Calculated properties

When LiAsO2 (space group P4/nmm) is calculated with MGGAC, the conduction-band effective mass is 0.29 m₀.

When Ag2TaNbO6 (space group R3) is calculated with DFT (PBEsol), the conduction-band effective mass is 0.66 m₀.

When SO2 (space group #41) (at 0.5 gigapascals) is calculated with r²SCAN+D3(BJ), the conduction-band effective mass is 2.22 m₀.

When Ga7AlTe2Se6 (space group #156) (uniaxially strained by -1% along [1-100]) is calculated with rev-vdW-DF2 (remark: doubtful), the conduction-band effective mass is 0.40 m₀.

We ran BEEF-vdW on the barium manganese tungsten oxide BaMnWO6 (space group #149) (remark: doubtful) and found that its conduction-band effective mass is 2.82 m₀.

We ran TASK on GaBN2 (space group #187) (at 3 gigapascals) and found that its conduction-band effective mass is 0.59 m₀.

We ran DFT-LDA on H3PO4 (space group #8) (at 4 gigapascals) and found that its conduction-band effective mass is 0.47 m₀.

When C8H4N2S2 (space group #14) (at 4.5 gigapascals) is calculated with r²SCAN+D4, the conduction-band effective mass is 3.49 m₀.